PBE+D3 predicts that S on the N site (S<sub>N</sub>) in wurtzite aluminum nitride (No. 186) (1/18 substitution) (remark: doubtful: it includes the strain energy of another functional's geometry) has a substitutional energy of 4.15 eV.

DFT (PBEsol) gives B on the C site (B<sub>C</sub>) (site 2 of 2) in C1 Ge1 Si2 (No. 160) (1/8 substitution) a substitutional energy of -0.89 eV.

MACE-MPA-0 (machine-learned potential) gives Ti on the Nb site (Ti<sub>Nb</sub>) in lutetium niobium selenide (LuNbSe<sub>4</sub>) (No. 187) (-1% (0001) epitaxial strain, dopant fraction 1/4) (remark: doubtful: it includes the strain energy of another functional's geometry) a substitutional energy of -0.60 eV.

r2SCAN meta-GGA predicts that Cd on the In site (Cd<sub>In</sub>) in fluorite-type AuIn<sub>2</sub> (1/16 substitution) has a substitutional energy of 0.11 eV.

SevenNet-l3i5 (machine-learned potential) gives As on the C site (As<sub>C</sub>) in wurtzite silicon carbide (1/24 substitution) a substitutional energy of 2.42 eV.

SevenNet-l3i5 (machine-learned potential) gives N on the O site (N<sub>O</sub>) (site 3 of 3) in monoclinic gallium oxide (1/18 substitution) a substitutional energy of 4.72 eV.

DFT (PBEsol) predicts that B on the C site (B<sub>C</sub>) in Nb<sub>2</sub>SC MAX phase (1/8 substitution) has a substitutional energy of -0.26 eV.

DFT (PBEsol) predicts that Sn on the Sb site (Sn<sub>Sb</sub>) in Al1 As1 In1 Sb1 (No. 156) (1/9 substitution) (remark: doubtful: it includes the strain energy of another functional's geometry) has a substitutional energy of 0.52 eV.

DFT-LDA predicts that Mn on the Si site (Mn<sub>Si</sub>) (site 4 of 6) in Ge5 Si6 Sn1 (No. 156) (1/18 substitution) (remark: doubtful: it includes the strain energy of another functional's geometry) has a substitutional energy of 2.03 eV.

DFT (PBEsol) predicts that Sb substituting for Si (next to 4 Sn) in Sn2GeSi (P3m1) (1 in 8) has a substitutional energy of 0.28 eV.

PBEsol+D3 gives Al on the Ga site (Al<sub>Ga</sub>) in Ga1 In3 Se3 Te1 (No. 156) (1/4 substitution) (remark: doubtful: it includes the strain energy of another functional's geometry) a substitutional energy of -0.23 eV.

PBE+D3(BJ) gives Bi on the Te site (Bi<sub>Te</sub>) (site 3 of 5) in Mo2 Se3 Te5 W2 (No. 6) (1/10 substitution) a substitutional energy of 1.05 eV.

DFT (PBE) predicts that Bi substituting for Mo in a sheet of MoS2 (1 in 12) has a substitutional energy of 5.66 eV.

DFT-LDA predicts that I on the S site (I<sub>S</sub>) (site 1 of 2) in S2 Se4 Sn3 (No. 8) (1/6 substitution) (remark: doubtful: it includes the strain energy of another functional's geometry) has a substitutional energy of -0.01 eV.

DFT-LDA predicts that Cl on the Te site (Cl<sub>Te</sub>) (next to 1 Hg and 3 Zn) in mercury zinc telluride (HgZnTe<sub>2</sub>) (No. 156) (1/18 substitution) (remark: doubtful) has a substitutional energy of 0.30 eV.

PET-MAD-S 1.6 (machine-learned potential) gives Pb on the Ta site (Pb<sub>Ta</sub>) (3-fold site) in tantalum niobium nitride (Ta<sub>2</sub>NbN<sub>3</sub>) (No. 174) (1/12 substitution) a substitutional energy of 5.13 eV.

DFT (PBEsol) predicts that vanadium on the Re site in cubic rhenium trioxide (1/8 substitution) (remark: doubtful: it includes the strain energy of another functional's geometry) has a substitutional energy of -1.47 eV.

PET-OMat-S (machine-learned potential) gives Y on the La site (Y<sub>La</sub>) in lanthanum hexaboride (No. 221) (1/8 substitution) a substitutional energy of 1.10 eV.

DFT (PBEsol) predicts that Mg on the Ag site (Mg<sub>Ag</sub>) (next to 12 Ag) in intermetallic LiAg<sub>7</sub> (No. 225) (1/28 substitution) (remark: doubtful: it includes the strain energy of another functional's geometry) has a substitutional energy of -0.79 eV.

PET-OMAD-S (machine-learned potential) predicts that vanadium on the Ti site in C1 Hf1 N1 Ti1 (No. 119) (1/8 substitution) has a substitutional energy of 1.55 eV.

PET-OMAD-S (machine-learned potential) predicts that Al on the Si site (Al<sub>Si</sub>) in As1 Si1 Ta1 (No. 129) (1/8 substitution) has a substitutional energy of 0.56 eV.

SevenNet-l3i5 (machine-learned potential) predicts that In on the Si site (In<sub>Si</sub>) in Heusler Co<sub>2</sub>MnSi (No. 225) (1/8 substitution) has a substitutional energy of 1.76 eV.

PBE+D3(BJ) gives Br on the Se site (Br<sub>Se</sub>) (site 4 of 6) in Hf4 S1 Se6 Te1 (No. 6) (1/12 substitution) a substitutional energy of -0.17 eV.

DFT (PBE) predicts that Pb on the Li site (Pb<sub>Li</sub>) (3-fold site) in lithium hafnium tungsten oxide (Li<sub>2</sub>HfWO<sub>6</sub>) (No. 146) (1/8 substitution) has a substitutional energy of 4.20 eV.